Computed values

Compound, Space group, Case, Theory, Remark, Result
"Mo/o-Hf₀.₅Zr₀.₅O₂/Mo stack in short circuit ((001)-oriented Pca2_1 film, (110)-oriented metal)", -, "8 cation planes thick, ordered alloy, bcc Mo strained to fit the film, abrupt single-domain model, polarization counted from cubic fluorite, with Y in place of all the outermost cations and 1/2 O removed for each outermost cation at its top interface, polarized toward the top interface, planes counted from the interface that the polarization points away from", r²SCAN+rVV10, not checked against measurements, local cation–anion polar displacement normal to the interface at cation plane 2 0.25 Å; local cation–anion polar displacement normal to the interface at cation plane 3 0.26 Å; local cation–anion polar displacement normal to the interface at cation plane 4 0.26 Å; local cation–anion polar displacement normal to the interface at cation plane 5 0.26 Å; local cation–anion polar displacement normal to the interface at cation plane 6 0.26 Å; local cation–anion polar displacement normal to the interface at cation plane 7 0.24 Å
isolated Mo adatom on Ru(0001) with 25% Au in the top layer, -, -, transition-state theory on PBEsol with r²SCAN+rVV10's prefactor, not checked against measurements; the added element's arrangement is assumed, "surface-diffusion hop rate per path, lowest-barrier direction, 25 °C 6.7e-19 s⁻¹; surface-diffusion hop rate per path, lowest-barrier direction, 100 °C 1.1e-12 s⁻¹; surface-diffusion hop rate per path, lowest-barrier direction, 250 °C 1.3e-05 s⁻¹; surface-diffusion hop rate per path, lowest-barrier direction, 400 °C 0.11 s⁻¹"
InGaZnO₄ in a low-density amorphous state at 5.53 g/cm³, -, "O atom (bonded to 2 In, 1 Ga and 1 Zn at 1.86 to 2.30 Å), melt-quench model no. 2, without defects", r²SCAN with semicore states, such values missed their lab check; a learned potential made the glass, oxygen-17 quadrupolar coupling C_Q -0.88 MHz
L12 Al₃Lu, -, -, RPBE, not checked against measurements, ρ₀λ product (constant mean free path approximation) 12.5 ×10⁻¹⁶ Ω m²
aqueous [WOF(OH)2(H2O)2], -, "distorted octahedral, doublet", ωB97M-V/SMD//B3LYP-D4 with no outer waters, -, W–F Wiberg bond index 0.54; tungsten–oxo Wiberg bond order (WBO) 1.77; lowest W–OH Wiberg bond index 0.72; largest Wiberg index between tungsten and any coordinated OH⁻ 0.79; lowest Wiberg index between tungsten and an aqua ligand 0.20; max. WBI(W–OH2) 0.32
first transition state in the aqueous cleavage of the Si-Si bond of SiH(SiH3)2-SiH3 (a cluster model of silicon) by H2F3⁻, -, "3 further explicit waters, etchant at 1 mol/L, associative path; at this point: Si-F forms and 3 H transfers", B3LYP-D4/C-PCM, -, distance between the central Si and the leaving Si 2.340 Å; imaginary frequency (absolute value) 600 cm-1; length of the forming Si–F bond 1.955 Å; forming bond–leaving group bond angle 89 deg
germanium, -, "B_Ge, at the experimental lattice parameter, q = -1, point group T_d", RPBE, -, "⟨d(B–Ge)⟩ (defect B, 4 neighbors, 64-site cell, 1 k-point) 2.139 Å"
180° polarization domain wall on (31-40) in wurtzite-structure ZnO, -, "IDB* wall with one kink per 3.5 unit cells, moving by kink propagation", r2SCAN meta-GGA, not checked against measurements, "domain wall formation energy per unit area 185.1 mJ/m²; barrier to domain-wall propagation by one step, whole wall moving together 64.1 mJ/m²; polarisation change across the domain wall 169.3 μC/cm²"
Ni2Al3, P-3m1, "(10-12) surface, outer planes as cut: Al/AlNi/AlNi/Al at depths of 0.0/0.7/1.3/2.0 Å, axes: 4.0 × 4.0 × 4.9 Å", RPBE//rev-vdW-DF2, not checked against measurements, surface energy σ (at mid-range chemical potentials) 1.7 J/m2
the reaction SiBrI2* → SiBrI* + I* on Si/Ti-terminated C54-TiSi2(131) (axes a < b < c), -, -, optB88-vdW//rev-vdW-DF2, not checked against measurements; a bond is so stretched that an adsorbate may be little more than its pieces, reaction energy with each species adsorbed separately -1.16 eV
"surface reaction Hf(NH)Cl₄_ads → Hf(NH)Cl₃_ads + Cl_ads on HfN(100), Hf/N termination", -, -, rev-vdW-DF2, "the program warned about an electronic state; the barrier may be too low, as DFT didn't follow the whole path", "length of the breaking Hf-Cl bond in the transition state 4.17 Å; magnitude of the imaginary frequency at the transition state in the rigid-slab approximation 17 cm-1; q_ads(TS), net Bader charge -1.63 e; E_ZPE(TS) − E_ZPE(IS) -0.01 eV"
the reaction Ni(CH2CHCH2)2(g) + 2 SiH3CH3(g) → NiSi2(s) + 2 CH3CHCH2(g) + H2(g) + 2 CH4(g), -, -, rev-vdW-DF2, "this method missed its lab check, putting depositions too far uphill", "electronic energy of reaction -3.57 eV; thermodynamic driving force as ΔG of reaction at 200 °C, each gas at 1 bar -4.49 eV; thermodynamic driving force as ΔG of reaction at 300 °C, each gas at 1 bar -4.72 eV; thermodynamic driving force as ΔG of reaction at 400 °C, each gas at 1 bar -4.95 eV"
amorphous In-Ga mixed oxide with a molar In-to-Ga ratio of 3:1, -, "O atom (bonded to 2 In and 1 Ga; 3.97 Å from the defect) at interstitial H (charge -1; as a hydroxyl; nearest metals In at 2.7 Å, In at 2.7 Å, In at 2.7 Å, In at 2.8 Å and In at 2.9 Å)", LAK on r²SCAN geometries, "such values missed their lab check; a learned potential made the glass; it may ionize in a larger cell; metals trap two of the electrons, and in HSE06 such forms are almost never as stable as charge +1", oxygen-17 quadrupolar coupling C_Q 5.45 MHz
SiFClI + H⁻ channel of DEA to gaseous SiHFClI, -, -, B2GP-PLYP-D3(BJ)//ωB97X-D3(BJ), not checked against measurements, reaction threshold energy from thermochemistry at 0 K 3.25 eV
"0°-aligned heterobilayer with a WSe₂ bottom layer, a MoSe₂ top layer and the stacking sequence AbA BcB", -, "sites labeled bottom to top, uppercase for anions, layers strained to the same lattice parameter, carriers induced equally by top and bottom gates, Fermi-Dirac occupations at 300 K, frozen geometry", rev-vdW-DF2, not checked against measurements, p_1/p_tot (layers numbered from the bottom) at hole doping p_tot = 3×10¹³ cm⁻² 0.55; p_2/p_tot (layers numbered from the bottom) at hole doping p_tot = 3×10¹³ cm⁻² 0.45; p_1/p_tot (layers numbered from the bottom) at hole doping p_tot = 1×10¹³ cm⁻² 0.54; p_2/p_tot (layers numbered from the bottom) at hole doping p_tot = 1×10¹³ cm⁻² 0.46; p_1/p_tot (layers numbered from the bottom) at hole doping p_tot = 0.3×10¹³ cm⁻² 0.54; p_2/p_tot (layers numbered from the bottom) at hole doping p_tot = 0.3×10¹³ cm⁻² 0.46
cubic boron phosphide, -, "Mg_B, defect charge -1, concentration 1e20 cm⁻³, carrier-phonon scattering not included", HSE06 (partly with r²SCAN force constants) + T-matrix and Boltzmann transport, the same calculation in r2SCAN missed its lab check on dopants that give free carriers, average defect scattering rate of 1.5 THz phonons from the force-constant difference alone 0.14 ns⁻¹; average defect scattering rate of 2 THz phonons from the force-constant difference alone 0.47 ns⁻¹; average defect scattering rate of 3 THz phonons from the force-constant difference alone 2.9 ns⁻¹; average defect scattering rate of 4 THz phonons from the force-constant difference alone 18 ns⁻¹; average defect scattering rate of 6 THz phonons from the force-constant difference alone 110 ns⁻¹; average defect scattering rate of 8 THz phonons from the force-constant difference alone 160 ns⁻¹
hydroxylated m-ZrO₂(-111) at a bridging OH coverage of 4.5 nm⁻², -, "surface O atom (bonded to Zr, and to Zr of the adsorbate; 0.4 Å above the adsorbate-free surface's top heavy atom) beside the adsorbed product of the step O-Zr(C5H5)(NMe2)2* + O3 → O-Zr(NMe2)2(C5H5O3)* (earlier: ZrCp(NMe2)3 binds at O-H and loses NMe2 as HNMe2), surface coverage 0.75 nm⁻²", r²SCAN on r²SCAN+rVV10 geometries, the product may have lower forms, "ground-state q_Bader(O) -1.21 e; O Bader charge (core-hole state, incl. hole charge) -0.76 e"
the gas-phase reaction Al(CH3CH(CH3)O)(CH3)2 + cyclo[NHSiH2NHSiH2] → Al(NHSiH2NHSiH2CH3)(CH3CH(CH3)O)(CH3), -, second reactant: a molecular model of a silazane ring of two Si; surface modeled: silicon nitride, ωB97X-D3(BJ), "the new group bends back onto the metal, which a surface may not allow; a structure keeps a stray imaginary mode", ΔS of reaction at 1 bar and 298 K -204.2 J/(mol K); ΔZPE of reaction 12.3 kJ mol⁻¹
PtBi2, Pbca, "r2SCAN structure, axes a < b < c", r²SCAN + Boltzmann transport with a constant relaxation time, "this method missed its lab check on Hall coefficients for a constant mean free path; without dispersion, so weakly bound layers or chains may lie too far apart", "295 K ordinary Hall coeff. (low field, B along a, − for electrons, + for holes) -10.5 ×10⁻¹⁰ m³/C; ordinary low-field Hall coefficient R_H for B ∥ b at 295 K (negative for electrons) -18.9 ×10⁻¹⁰ m³/C; R_H (ordinary, B → 0, B ∥ c, T = 295 K, negative if electron-like) -10.3 ×10⁻¹⁰ m³/C; directional mean of the ordinary Hall coefficient for ω_cτ ≪ 1 at 295 K (R_H < 0 for electrons) -13.2 ×10⁻¹⁰ m³/C"
CH₃N(C)CH₂CHNC* dissociation into CH₃N(C)CH₂CH* and CN* on the Al/Co-terminated CoAl(110) surface, -, -, harmonic transition-state theory on rev-vdW-DF2, this method missed its lab check on barriers; the program warned about an electronic state, "log10 of the reverse rate constant in s⁻¹ at 300 °C, per site at unit coverages 2.1"
bare Mo(110), -, "reaction MoCl5 → MoCl4* + Cl* at a full inhibitor layer of phenol (bound by phenol → C6H5O* + ½ H2; 2.6 per nm²), 1.54 nm² cell, gas at 10 Pa", transition-state theory on optB88-vdW//r²SCAN+rVV10, "not checked against measurements; each molecule is taken to wait as the bound ion; the adsorbed precursor is ionized, so this holds only at about one per cell; the product can fall back, so it assumes a further step that takes 1 s; with estimated vibrations", "log10(r_net / s⁻¹) per site at 250 °C, competing reactions neglected -7.8; log10(r_net / s⁻¹) per site at 400 °C, competing reactions neglected -9.1; log10(r_net / s⁻¹) per site at 550 °C, competing reactions neglected -10.0"
freestanding (100)-oriented nonpolar Pbcn HfO₂ thin film with a thickness of 6 cation layers, -, "hkl relative to a 4.9 Å × 5.7 Å × 5.2 Å cell, unpassivated", LDA on r²SCAN+rVV10 geometries, not checked against measurements, surface energy σ (mean of both faces) 2.1 J/m2; ΔE_tot w.r.t. the bulk P21/c phase 841.7 meV per cation; E(parent bulk) − E(monoclinic P21/c bulk) 184.9 meV per cation; unsigned vacuum potential jump ΔV_vac between opposite faces 0.00 eV
"the aqueous cleavage of the Ga-O bond of Ga(OH)2(H2O)-OSn(OH)3 (a cluster model of an oxide of In, Ga, Zn or Sn, such as IGZO or ITO) by oxalic acid", -, "3 further explicit waters, etchant at 1 mol/L, a path on which the metal first binds the new group", r²SCAN-D4/SMD//B3LYP-D4, "this method missed its lab check; the metal has fewer neighbors than in many solids, so may react far more easily than its film; the metal may hold too few waters; ωB97M-V's barriers on metals are below measured ones; forms with a further bridge, which can be much lower, were left out", Gibbs free energy barrier at 25 °C (largest rise from the reactants or any preceding minimum) 64.4 kJ mol⁻¹; log10(k_Eyring/s⁻¹) per bond at 25 °C with 1 mol/L etchant 1.5
B-substituted wurtzite AlN (4.17% cation-site substitution), -, "(0001) film, -3% biaxial strain, one Al₄₆B₂N₄₈ SQS", r2SCAN meta-GGA, not checked against measurements, a-axis lattice parameter 2.993 Å; c-axis lattice constant 5.023 Å
the product complex of the gas-phase ligand exchange GaF3 + AlCl3 → GaClF2 + AlCl2F, -, singlet, PW6B95-D3(BJ)//ωB97X-D3(BJ), not checked against measurements, 298 K enthalpy referenced to the isolated reactants -237.9 kJ mol⁻¹
OH-terminated amorphous TiO₂ (4.1 OH nm⁻²), -, "reaction O-H* + Hf(NMe2)4 → O-Hf(NMe2)3* + HNMe2 (Hf(NMe2)4 = tetrakis(dimethylamido)hafnium) at a full inhibitor layer of butylphosphonic acid (bound by BuPO3H2 + OH* → PC4H10O3* + H2O; 3.4 per nm²), lateral cell area 1.46 nm², under 10 Pa of gas", transition-state theory on optB88-vdW//r²SCAN+rVV10, "not checked against measurements; from a constrained structure, not a true saddle; one patch of a glass that a learned potential made; with estimated vibrations", "log k (base 10, k in s⁻¹) for the surface reaction from the adsorbed state at 250 °C -51.5"
the reaction Ir(C2H5)(CO)3* → Ir(C2H4)(CO)3* + H* on Al/Ir-terminated IrAl(110), -, -, optB88-vdW//rev-vdW-DF2, this method puts whole depositions too far uphill, reaction energy with each species adsorbed separately -0.25 eV
reaction CF3C(O)2CHC(CF3)O* → hfac* + O* on Cu(111), -, hfac: hexafluoroacetylacetonate, r²SCAN+rVV10//rev-vdW-DF2, not checked against measurements, reaction energy with each species adsorbed separately 0.22 eV
unsupported 5-cation-layer Hf₀.₅Zr₀.₅O₂ (211) slab cleaved from the antipolar Pbca phase, -, "4 H₂O adsorbed on each side of the slab per 90 Å² cell, Hf and Zr on alternating planes, indexed to a 10.0 × 5.2 × 5.1 Å bulk cell", PBEsol on r²SCAN+rVV10 geometries, not checked against measurements, formation energy relative to monoclinic P21/c bulk and gas-phase H₂O at 0 K 122.3 meV per cation; E(parent bulk) − E(monoclinic P21/c bulk) 40.9 meV per cation
clean (110) surface of RuAl, -, "C atom (bonded to 2 H and O, and to 2 Ru of the surface) of intact adsorbed HCHO, surface coverage 1.00 nm⁻²", r²SCAN ΔSCF on r²SCAN+rVV10 geometries, "its lab check passed, but had no case like this", C 1s core-electron binding energy (CEBE) from E_F on a scale anchored to one measured line 285.57 eV
cyclopentadienyl adsorbates on iridium (111), -, supercell area of 1.61 nm², r²SCAN+rVV10//rev-vdW-DF2, "not checked against measurements; at best metastable in rev-vdW-DF2; a forced packing, past saturation", "integral formation energy per adsorbate at 5.0 nm⁻², CH₄(g)/H₂(g) references 6.37 eV"
gaseous InCl(NH2), -, name: amidochloroindium, ωB97M-V//ωB97X-D3(BJ), not checked against measurements, vertical ionization energy 8.51 eV; adiabatic ionisation energy 7.40 eV; vertical electron affinity EA_v 2.04 eV; adiabatic electron affinity 2.57 eV; E(neutral) − E(anion) at the anion's equilibrium geometry 2.98 eV